According to ωB97M-V//ωB97X-D3(BJ), the gas-phase dissociation B2(OH)4⁺ → B(OH)2⁺ + B(OH)2 (parent molecule: tetrahydroxydiboron) (remark: not checked against measurements; the ion is at best metastable) has a fragmentation energy at 0 K of 1.58 eV.

According to r2SCAN on rescaled PBEsol geometries, a freestanding 1.2 nm thick membrane with (111) surface orientation, made of cobalt in Fm-3m (6 monolayers) has a g(EF), electronic density of states per atom at the Fermi level of 0.661 states/(eV atom).

At the transition-state theory on r2SCAN+rVV10 level, the reaction Ta(NMe2)5 → Ta(NMe2)4* + NMe2* (Ta(NMe2)5 = pentakis(dimethylamido)tantalum) at a full inhibitor layer of butanethiol (bound by BuSH → C4H9S* + ½ H2; 5.7 per nm²), less one molecule per cell, on clean (0001) facet of Ru (10 Pa gas pressure, 1.57 nm² cell) (remark: not checked against measurements; from a constrained structure, not a true saddle; with estimated vibrations) shows a log10(ν / s⁻¹) of the reaction out of the adsorbed state at 250 °C of 9.0 and a log k (base 10, k in s⁻¹) for the surface reaction from the adsorbed state at 250 °C of -51.9.

At the binary-encounter-Bethe (BEB) theory on Hartree-Fock orbitals with an ωB97M-V threshold level, gaseous CF3OH (name: trifluoromethanol) shows a peak value of the total electron ionisation cross-section Q_ion of 5.81 Å².

At the r2SCAN meta-GGA level, an O atom (bonded to 4 Ga; 3.59 Å from the defect) at interstitial H (charge -1; as H on metal; nearest metals Ga at 1.6 Å, Ga at 2.5 Å, Ga at 2.6 Å, Ga at 2.8 Å and Ga at 3.7 Å) in amorphous Ga2O3 (remark: such values missed their lab check; a learned potential made the glass; usually not the lowest form at this charge; includes a lasting rearrangement of the glass) shows a ¹⁷O quadrupole coupling C_Q (eQV_zz/h) of -2.71 MHz and an asymmetry parameter η of the electric field gradient tensor of 0.75.

According to ωB97M-V//ωB97X-D3(BJ), the gas-phase dissociation SeO2Cl⁺ (rearranged) → SeO2⁺ + Cl (remark: not checked against measurements) has a fragmentation energy at 0 K of 2.60 eV.

According to ωB97M-V//r2SCAN+rVV10, SiH2(NEt2)2 adsorbed on bare anatase TiO2(101) (coverage 0.52 per nm², intact) (remark: not checked against measurements; partly dissociated, with a bond stretched by over 18%; at best metastable, as a reacted form is lower in r2SCAN+rVV10) has a binding energy to the surface (negative if bound) of -1.37 eV.

According to LDA on r2SCAN+rVV10 geometries, an isolated slab with 8 metal-atom layers built from bulk ferroelectric Pca21 Hf0.5Zr0.5O2 in the (011) orientation (P ∥ c, alternating Hf/Zr planes, 1 NH3(ads)/37 Å² on each face) (remark: not checked against measurements; includes the effect of the field from its faces' net charge; it may have no barrier to the lower form; only metastable) has a surface excess energy per unit area relative to the parent crystal and gaseous NH3 at 0 K, averaged over both sides of 1.220 J/m² and an energy measured from the monoclinic (P21/c) bulk and a reservoir of free NH3 at 0 K of 400.1 meV per cation.

According to r2SCAN meta-GGA, a Zn atom (bonded to 4 O and 1 H; to 4 O without the defect; 2.02 Å from the defect) at interstitial H (charge -1; as H on metal; nearest metals In at 1.8 Å, Zn at 2.0 Å, In at 2.2 Å, In at 2.7 Å and Zn at 2.8 Å) in InGaZnO4 (amorphous) (remark: such values missed their lab check; a learned potential made the glass; usually not the lowest form at this charge) has a C_Q(⁶⁷Zn) of 24.2 MHz and an asymmetry parameter η of the electric field gradient tensor of 0.64.

According to HSE06 hybrid DFT, an O vacancy with added H near the interface of amorphous Al2O3 on amorphous InGa3Zn2O8 (1.1 Å into the amorphous InGa3Zn2O8 from interface 1) (remark: one site in one model; one charge is only metastable; the glass itself may hold the carrier; the passivant doesn't stay bonded at the defect; includes a wider rearrangement of the stack; an unsure charge correction; this method missed its lab check) has a thermodynamic transition level ε(+3/+1) relative to the valence band maximum of amorphous InGa3Zn2O8 of 3.35 eV.

According to rev-vdW-DF2, surface-bound TiI on aluminum-terminated Al3Ti(110) has a minimum adsorbate–surface Ti–Al distance of 2.62 Å and a Ti–I bond distance in the adsorbate of 2.58 Å.

At the r2SCAN on r2SCAN+rVV10 geometries level, a C atom (bonded to 3 H and Al) of intact adsorbed AlMe2(OiPr) on bare Ir(111) (coverage 0.98 per nm²) (remark: partly dissociated, with a bond stretched by over 18%) shows a Bader charge on C in the ground state of -0.74 e, a final-state Bader charge of C, including the core-hole charge of -1.36 e and an adsorbate Bader electron gain in the core-hole state (overstates charge transfer) of 0.46.

According to r2SCAN meta-GGA, 3C-SiC (F-43m) with Ga on 0.926% of the C sites (4.5×10²⁰ cm⁻³) (periodic array of neutral dopants, at the undoped r2SCAN lattice, no spin-orbit coupling) (remark: not checked against measurements) has a calculated VBM-referenced mean energy of the in-gap impurity band (IB) for minority spin of 1.06 eV, a calculated E_min − EV for the minority-spin impurity band in the band gap of 1.00 eV, a calculated energy above Ev of the top of the minority-spin impurity band in the band gap of 1.12 eV, an occupancy of the minority-spin in-gap impurity band of 67 %, a percentage gallium character of the dopant-induced in-gap band in the minority spin channel of 30 % and a proportion of the impurity-induced minority-spin gap states on the gallium atom's nearest neighbours of 25 %.

At the ωB97M-V//ωB97X-D3(BJ) level, gaseous GaMe(OAc) (name: (acetato)(methyl)gallium) shows a Ga 4p character of the orbital vacated on vertical ionization of 34 %, a Ga 4s character of the orbital vacated on vertical ionization of 30 %, a C 2p character of the orbital vacated on vertical ionization of 17 %, an O 2p character of the orbital vacated on vertical ionization of 7 %, a portion of the vertically ionised orbital falling outside the shells occupied in the free atoms of 7 % and a hole-orbital RMS radius (vertical ionisation) of 1.8 Å.

At the r2SCAN on HSE06 geometries level, a vacancy of Ga in zinc-blende GaAs in F-43m (charge -2, spin 1/2, about C3v symmetry, nucleus: As with 4 Ga at 2.45 to 2.48 Å, 4.03 Å from the atom with the most spin, mean of 3 alike) (remark: sensitive to the k-mesh; the isotropic part lacks core polarization; in a test radical the isotropic part was over 25% off the all-electron value) shows a ⁷⁵As isotropic hyperfine coupling constant a_iso of 30.9 MHz and a ⁷⁵As anisotropic HFCC (A∥ − A_iso)/2 of 17.3 MHz.

At the HSE06 on r2SCAN geometries level, an O atom (bonded to 3 Ga at 1.84 to 1.91 Å) in amorphous In-Ga-Zn oxide (In:Ga:Zn = 1:4:1) (defect-free, quenched sample 2) (remark: such values missed their lab check; a learned potential made the glass) shows a ¹⁷O quadrupole coupling C_Q (eQV_zz/h) of 5.81 MHz.

At the LAK on r2SCAN geometries level, an O atom (bonded to 3 In and 1 Zn at 2.01 to 2.27 Å) in amorphous In-Ga-Zn oxide (In:Ga:Zn = 1:1:2) (defect-free, quenched sample 3) (remark: such values missed their lab check; a learned potential made the glass) shows a ¹⁷O quadrupole coupling C_Q (eQV_zz/h) of -1.59 MHz.

At the HSE06 hybrid DFT level, C on the N site in boron nitride in F-43m (q = 0, S = 1/2, approximately C_3v symmetry) shows a N↑ − N↓ summed over all B atoms of 0.22 electrons, a N↑ − N↓ summed over all C atoms of 0.38 electrons and a N↑ − N↓ summed over all N atoms of 0.40 electrons.

At the ωB97X-D3(BJ) level, gaseous Si(SiCl3)⁻ (triplet, anion of: (trichlorosilyl)silicon) shows a central-atom Hirshfeld charge q(Si) of -0.44 e, a Hirshfeld charge on the trichlorosilyl ligand of -0.56 e, a Hirshfeld spin population on the central Si atom of 1.57 and a Hirshfeld spin population on the trichlorosilyl ligand of 0.43.

At the ωB97X-D3(BJ) level, the gas-phase reaction MoOCl4 + HCOOH → MoO(HCOO)Cl3 + HCl shows a ΔS‡(298 K, 1 bar) relative to separated reactants on the singlet surface of -148.9 J/(mol K) and a vibrational zero-point component of Δ‡H on the singlet PES referenced to the separated reactants of -7.4 kJ mol⁻¹.

According to r2SCAN+rVV10, an isolated slab with 8 metal-atom layers built from bulk ferroelectric Pca21 HfO2 in the (101) orientation (polar axis along c, 1 H2O adsorbed on each surface per 36 Å² cell) (remark: not checked against measurements; it may have no barrier to the lower form; only metastable) has a mean cation–anion bond length in cation layer 7 (numbered from the positively polarized face) of 2.106 Å and a mean cation–anion bond length in cation layer 8 (numbered from the positively polarized face) of 2.073 Å.

According to r2SCAN meta-GGA, wurtzite-structure AlN with 8.33% of its cation sites occupied by Gd ((0001) film, -2% epitaxial strain, one Al44Gd4N48 SQS supercell) (remark: the same calculation in r2SCAN+rVV10 missed its lab check) has a thickness coupling coefficient kt² of 4.0 %.

At the optB88-vdW//rev-vdW-DF2 level, the reaction Al(CH3CH(CH2)CH3)I2* → Al(CH3CH(CH2)CH3)I* + I* on Al-terminated Al3Ta(110) (remark: this method puts whole depositions too far uphill) shows a ΔE of reaction with adsorbates at infinite separation of 0.27 eV.

At the one-shot HSE06 on r2SCAN+rVV10 orbitals and geometries level, a free-standing (001) film of 6 cation layers cut from polar orthorhombic (Pca21) ZrO2 (polar axis c, at -3% biaxial strain, bare, faces named by its polarization as cut) (remark: not checked against measurements) shows an energy of the equally strained parent crystal relative to the unstrained bulk monoclinic (P21/c) phase of 147.2 meV per cation.

According to r2SCAN molecular dynamics, the recoil ejection of F from the surface of Si0.5Ge0.5(100)-(2×1), with one H on each dimer atom, then modified (added HF: 0.8 per nm²) (kick along the outward normal to the F atom, which has 1 F-Si bond to the surface and lies 0.76 Å below the highest atom, 1.22 nm² cell at 0 K, one trajectory after a recoil of 8.212 eV) has a surface-normal KE of F (t = 6 fs) of 7.34 eV, a surface-normal KE of F (t = 12.54 fs) of 5.69 eV, a surface-normal KE of F (t = 18.66 fs) of 4.34 eV, a surface-normal KE of F (t = 27.06 fs) of 2.96 eV, a surface-normal KE of F (t = 37.56 fs) of 1.88 eV and a surface-normal KE of F (t = 49.56 fs) of 1.32 eV.

At the GGA-PBEsol level, the band of the bend of OH bonded to Si (the 2nd highest in wavenumber of 3 such; one mode per cell) at the reacting site after the step O-SiH2I* + H2O → O-SiH2(OH)* + HI (earlier: SiH2I2 binds at O-H and loses I as HI) on α-cristobalite SiO2(101) with a single-silanol density of 4.9 nm⁻² (cell area 1.6 nm²) (remark: not checked against measurements; the product may have lower forms) shows an absolute IR intensity A per cell (E-field perpendicular to the surface) of 12 km/mol.

According to r2SCAN+rVV10, polar orthorhombic HfO2 whose cation sites are 6.25% Y and 3.12% Si, with 1.56% of the O sites vacant to compensate (zero external stress, random alloy modelled by one Hf29Y2SiO63 SQS) (remark: not checked against measurements) has a unit-cell parameter a of 5.238 Å, a unit-cell dimension along the b axis of 5.037 Å and a lattice constant c of 5.067 Å.

According to ωB97M-V/C-PCM//B3LYP-D4, HF + SiF2(OH)2 → H2O + SiF3(OH) (in water) (1 mol dm⁻³ in pure water, undissociated forms, no explicit solvent) (remark: checked against only a few measurements) has a reaction free energy at 25 °C of -17.2 kJ mol⁻¹.

According to ωB97M-V//ωB97X-D3(BJ), the gas-phase dissociative ionization e⁻ + AlMe(NiPr2) → AlMe + NiPr2⁺ (rearranged) + 2 e⁻ (remark: not checked against measurements) has a thermochemical threshold Eth(0 K) of 7.24 eV.

According to PBE0-D3(BJ)//ωB97X-D3(BJ), dissociative electron ionisation of an isolated SbFCl molecule into SbF⁺, atomic chlorine and 2 outgoing electrons (remark: not checked against measurements) has a thermochemical threshold Eth(0 K) of 12.03 eV.

At the HSE06 ΔSCF on r2SCAN+rVV10 geometries level, a Ga atom (in C2H6Ga; bonded to 2 C, and to Si of the surface) of the adsorbed product of the step Si-H* + GaMe3 → Si-GaMe2* + CH4 on (2×1)-reconstructed Si(100) surface with each dimer atom capped by one H (coverage 0.85 × 10¹⁴ cm⁻²) (remark: its lab check passed, but had no case like this; its calibration, in a metal, may not carry over; the product may have lower forms) shows a Ga 2p3/2 binding energy (referenced to the vacuum level of the adsorbate-free surface, calibrated to one measured line) of 1121.84 eV.

At the r2SCAN meta-GGA level, an O atom (bonded to 2 Ga and 1 Zn; 3.00 Å from the defect) at an O vacancy (charge +2; the missing O was bonded to 1 In, 1 Ga and 1 Zn; nearest metals Zn at 2.1 Å, Ga at 2.7 Å, In at 2.9 Å, Zn at 3.4 Å and Ga at 3.5 Å) in a-InGaZnO (In:Ga:Zn = 1:2:1) (remark: not checked against measurements; a learned potential made the glass; includes a lasting rearrangement of the glass; without the cell's charged background, about 0.2 eV higher per unit of positive charge; with the core hole its sign may differ) shows an O 1s XPS binding energy shift (initial-state approximation) referenced to the mean of all O sites in the defect-free film of 0.18 eV and an initial-state O 1s core-level binding energy shift relative to the same atom in the defect-free structure of 0.10 eV.